Calculated properties

When thermal ALD of NiSi on Ni/Si-terminated NiSi(111) from Ni(iPr-amd)2, then SiHCl3, then H2 (doses: 10 Pa for 2 s then 100 Pa for 10 s then 100 Pa for 10 s, with 5 s purges, iPr-amd: N,N'-diisopropylacetamidinate) is calculated with a mean-field microkinetic model on rev-vdW-DF2 (worse than guessing on published processes) (remark: this model missed its lab check; growth from the precursor alone may be false; the precursor already loosens a ligand as it lands; the model has no sink for the precursor's carbon, so any that stays limits growth; self-limited growth, off the film's composition), the net Ni GPC at 400 °C is 1.8 atoms/nm².